Calculated properties

We ran LAK on r2SCAN geometries on a Ga atom (bonded to 4 O; to 5 O without the defect; 2.70 Å from the defect) at an O vacancy holding two H (charge +2; as one H on metal and a hydroxyl; the missing O was bonded to 1 Ga and 3 Zn; nearest metals Zn at 1.8 Å, Zn at 1.9 Å, Zn at 2.7 Å, Ga at 3.1 Å and In at 3.4 Å) in InGaZnO4 (amorphous) (remark: such values missed their lab check; a learned potential made the glass) and found that its ⁷¹Ga quadrupole coupling constant (C_Q) is -19.3 MHz.

When a Ga atom (bonded to 5 O; to 4 O without the defect; 3.29 Å from the defect) at interstitial H (charge -1; as a hydroxyl; nearest metals In at 2.6 Å, Ga at 2.6 Å, In at 2.6 Å, Ga at 2.9 Å and Ga at 3.3 Å) in a-In–Ga–Zn–O with cation ratio In:Ga:Zn = 1:2:1 is calculated with r2SCAN meta-GGA (remark: such values missed their lab check; a learned potential made the glass; metals trap two of the electrons, and in HSE06 such forms are almost never as stable as charge +1; includes a lasting rearrangement of the glass), the ⁷¹Ga quadrupole coupling constant (C_Q) is -13.8 MHz and the EFG asymmetry parameter η is 0.50.

When a Ga atom (bonded to 4 O; 2.90 Å from the defect) at interstitial H (charge +1; as a hydroxyl; nearest metals In at 2.6 Å, In at 2.7 Å, In at 2.7 Å, Ga at 2.9 Å and In at 3.0 Å) in a-In–Ga–Zn–O with cation ratio In:Ga:Zn = 10:1:1 is calculated with LAK on r2SCAN geometries (remark: such values missed their lab check; a learned potential made the glass; the sign means little, as η is near 1), the ⁷¹Ga quadrupole coupling constant (C_Q) is -14.7 MHz.

When a Ga atom (bonded to 4 O; 3.22 Å from the defect) at interstitial H (charge -1; as H on metal; nearest metals Ga at 1.6 Å, Ga at 2.4 Å, Ga at 2.9 Å, Ga at 3.0 Å and Zn at 3.1 Å) in a-Ga-Zn-O (cation ratio Ga:Zn = 5:1) is calculated with HSE06 on r2SCAN geometries (remark: such values missed their lab check; a learned potential made the glass; usually not the lowest form at this charge; the sign means little, as η is near 1), the ⁷¹Ga quadrupole coupling constant (C_Q) is 16.1 MHz.

When a Ga atom (bonded to 5 O at 1.85 to 2.16 Å) in a-In–Ga–Zn–O with cation ratio In:Ga:Zn = 3:1:1 (undefected host, quenched structure no. 2) is calculated with LAK on r2SCAN geometries (remark: such values missed their lab check; a learned potential made the glass), the ⁷¹Ga quadrupole coupling constant (C_Q) is -16.3 MHz.

When a Ga atom (bonded to 4 O; 3.81 Å from the defect) at an O vacancy holding one H (charge +1; as H on metal; the missing O was bonded to 3 Ga; nearest metals Ga at 1.8 Å, Ga at 1.8 Å, Ga at 2.6 Å, Ga at 3.1 Å and Ga at 3.4 Å) in Ga2O3 (amorphous) is calculated with LAK on r2SCAN geometries (remark: such values missed their lab check; a learned potential made the glass), the ⁷¹Ga quadrupole coupling constant (C_Q) is -14.1 MHz.

When a Ga atom (bonded to 5 O at 1.88 to 2.19 Å) in amorphous In-Ga-Zn oxide (In:Ga:Zn = 2:1:1) (defect-free, quenched sample 5) is calculated with LAK on r2SCAN geometries (remark: such values missed their lab check; a learned potential made the glass), the ⁷¹Ga quadrupole coupling constant (C_Q) is 10.5 MHz.

When a Ga atom (bonded to 4 O; 2.35 Å from the defect) at interstitial H (charge +1; as a hydroxyl; nearest metals Ga at 2.3 Å, Ga at 2.5 Å, Zn at 2.6 Å, In at 2.7 Å and Zn at 3.2 Å) in a-In–Ga–Zn–O with cation ratio In:Ga:Zn = 2:2:1 is calculated with HSE06 on r2SCAN geometries (remark: such values missed their lab check; a learned potential made the glass), the ⁷¹Ga quadrupole coupling constant (C_Q) is 10.1 MHz.

When a Ga atom (bonded to 4 O; 3.06 Å from the defect) at an O vacancy holding two H (charge +2; as one H on metal and a hydroxyl; the missing O was bonded to 2 Ga and 1 Zn; nearest metals Ga at 1.7 Å, Zn at 1.9 Å, Ga at 2.5 Å, Ga at 3.1 Å and In at 3.5 Å) in amorphous In-Ga-Zn oxide (In:Ga:Zn = 1:3:2) is calculated with r2SCAN meta-GGA (remark: such values missed their lab check; a learned potential made the glass), the ⁷¹Ga quadrupole coupling constant (C_Q) is 12.9 MHz and the EFG asymmetry parameter η is 0.53.

We ran HSE06 on r2SCAN geometries on a Ga atom (bonded to 5 O; 3.87 Å from the defect) at interstitial H (charge -1; as H on metal; nearest metals Ga at 1.5 Å, Ga at 2.5 Å, In at 2.5 Å, Ga at 3.0 Å and Ga at 3.2 Å) in a-In-Ga-O (cation ratio In:Ga = 1:5) (remark: such values missed their lab check; a learned potential made the glass; usually not the lowest form at this charge; includes a lasting rearrangement of the glass) and found that its ⁷¹Ga quadrupole coupling constant (C_Q) is -22.8 MHz.

We ran r2SCAN meta-GGA on a Ga atom (with a share of the trapped electrons; neighbours O at 1.86, 1.88 and 1.93 Å; nearest metal Zn at 2.65 Å; 1.47 Å from the defect) at an O vacancy (charge 0; the missing O was bonded to 1 Ga and 2 Zn; nearest metals Ga at 1.5 Å, Zn at 1.7 Å, Zn at 1.7 Å, Zn at 3.4 Å and Zn at 3.4 Å) in a-In–Ga–Zn–O with cation ratio In:Ga:Zn = 1:1:4 (remark: such values missed their lab check; a learned potential made the glass) and found that its ⁷¹Ga quadrupole coupling constant (C_Q) is -11.8 MHz and its EFG asymmetry parameter η is 0.75.

When a Ga atom (bonded to 4 O; 2.54 Å from the defect) at interstitial H (charge -1; as a hydroxyl; nearest metals Ga at 2.4 Å, Ga at 2.5 Å, Ga at 2.9 Å, In at 3.1 Å and Ga at 3.3 Å) in amorphous In-Ga-Zn oxide (In:Ga:Zn = 1:4:1) is calculated with LAK on r2SCAN geometries (remark: such values missed their lab check; a learned potential made the glass; metals trap two of the electrons, and in HSE06 such forms are almost never as stable as charge +1), the ⁷¹Ga quadrupole coupling constant (C_Q) is -14.3 MHz.

We ran LAK on r2SCAN geometries on a Ga atom (bonded to 4 O; 3.62 Å from the defect) at an O vacancy (charge 0; the missing O was bonded to 1 In and 2 Ga; nearest metals In at 1.7 Å, Ga at 1.8 Å, Ga at 2.5 Å, Ga at 3.3 Å and In at 3.4 Å) in a-In-Ga-O (cation ratio In:Ga = 2:1) (remark: such values missed their lab check; a learned potential made the glass; includes a lasting rearrangement of the glass) and found that its ⁷¹Ga quadrupole coupling constant (C_Q) is 18.4 MHz.

When a Ga atom (bonded to 4 O; 3.76 Å from the defect) at an O vacancy holding one H (charge -1; as H on metal; the missing O was bonded to 2 Ga and 1 Zn; nearest metals Ga at 1.6 Å, Ga at 1.7 Å, Zn at 2.1 Å, Zn at 2.6 Å and Zn at 3.5 Å) in a-Ga-Zn-O (cation ratio Ga:Zn = 1:2) is calculated with r2SCAN meta-GGA (remark: such values missed their lab check; a learned potential made the glass; metals trap two of the electrons, and in HSE06 such forms are almost never as stable as charge +1; the sign means little, as η is near 1), the ⁷¹Ga quadrupole coupling constant (C_Q) is 16.6 MHz and the EFG asymmetry parameter η is 0.90.

We ran HSE06 on r2SCAN geometries on a Ga atom (bonded to 4 O; 3.48 Å from the defect) at interstitial H (charge +1; as a hydroxyl; nearest metals Zn at 2.3 Å, Zn at 2.4 Å, In at 2.6 Å, In at 2.6 Å and In at 2.8 Å) in a-In–Ga–Zn–O with cation ratio In:Ga:Zn = 3:1:2 (remark: such values missed their lab check; a learned potential made the glass) and found that its ⁷¹Ga quadrupole coupling constant (C_Q) is 18.0 MHz.

We ran LAK on r2SCAN geometries on a Ga atom (bonded to 4 O; 3.47 Å from the defect) at an O vacancy (charge 0; the missing O was bonded to 2 In and 2 Zn; nearest metals Zn at 1.7 Å, In at 1.7 Å, In at 2.3 Å, Zn at 3.0 Å and Ga at 3.5 Å) in a-In–Ga–Zn–O with cation ratio In:Ga:Zn = 1:1:2 (remark: such values missed their lab check; a learned potential made the glass; the structure isn't a minimum in HSE06) and found that its ⁷¹Ga quadrupole coupling constant (C_Q) is 17.6 MHz.